DFT results

[RPBE] near-interface Si dangling bond with three C neighbours in SiO2 on the polar 4H-SiC surfaces, 0.8 Å into the 4H-SiC from interface 1, the Si face, (0001), of 4H-SiC against SiO2, total charge 0, reaction: Si• + H2S → Si-SH + H (remark: one path at one site in one model; the end is hardly a minimum; not checked against measurements): reaction energy, ΔE = 1.67 eV
[r2SCAN molecular dynamics] 1L-WSe2, one impact of a neutral 50 eV Ar atom, launched straight down at a 0 K slab, toward a spot 0.1 Å from the middle of the widest space between top atoms, on a line 1.81 Å from one top Se and 1.94 Å from a second, depths counted down from the highest host atom, negative values lying above it (remark: one trajectory, not a mean): depth of the incident particle at 0.8 fs = -3.42 Å, depth of the incident particle at 5 fs = -2.77 Å, depth of the incident particle at 9.2 fs = -2.12 Å, depth of the incident particle at 13.5 fs = -1.47 Å, depth of the incident particle at 18 fs = -0.83 Å, depth of the incident particle at 19.9 fs = -0.57 Å